Computed values

BF2* dissociation to BF* + F* at the (211) surface of iridium / rev-vdW-DF2 (remark: this method missed its lab check) / activation barrier from the adsorbed reactant: 0.85 eV
reaction Rh(Me-amd)(CO)2* → Rh(Me-amd)(CO)* + CO* on Al/Rh-terminated RhAl(110), Me-amd: N,N'-dimethylacetamidinate / rev-vdW-DF2 (remark: this method missed its lab check) / activation barrier from the adsorbed reactant: 0.53 eV / energy of the transition state relative to the gas-phase reactant: -2.50 eV
dissociation of adsorbed Ru(OH) into Ru* and OH* on Ru(10-15) / r2SCAN+rVV10//rev-vdW-DF2 (remark: the same calculation in rev-vdW-DF2 missed its lab check) / activation barrier from the adsorbed reactant: 0.62 eV
CCHCHCCHO* dissociation to CHCCHCHC* + O* at the (211) surface of rhodium / RPBE//rev-vdW-DF2 / activation barrier from the adsorbed reactant: 1.09 eV
reaction Sc(CH3NCH2)(N(CH3)2)2* → Sc(N(CH3)2)2* + CH3NCH2* on Al/Sc-terminated Al3Sc(111) / RPBE//rev-vdW-DF2 / activation barrier from the adsorbed reactant: 0.24 eV
splitting of chemisorbed CH2NCH2 into adsorbed CH2NCH and a hydrogen adatom on Si-terminated WSi2(112) with the tetragonal structure / r2SCAN+rVV10//rev-vdW-DF2 (remark: the same calculation in rev-vdW-DF2 missed its lab check) / activation barrier from the adsorbed reactant: 1.20 eV
reaction Pt(CH3)2(Cp)* → Pt(CH3)2* + (Cp)* on Si-terminated PtSi(011) (axes b < a < c) / RPBE//rev-vdW-DF2 (remark: the barrier may be far too high, as the path may not begin at the reactant's lowest pose) / activation barrier from the adsorbed reactant: 0.09 eV
the reaction cyclo[C(CH2CH3)(SiH2)CHCHCHCH]* → (EtCp)* + SiH2* on Ru/Si-terminated CsCl-type RuSi(110) / optB88-vdW//rev-vdW-DF2 (remark: the same calculation in rev-vdW-DF2 missed its lab check) / activation barrier from the adsorbed reactant: 0.91 eV